First-principles data

crystal; system; functional; remark; valence band maximum below the vacuum level [eV]
S1 Se7 W4; nanosheet; DFT-PBEsol; doubtful; 5.12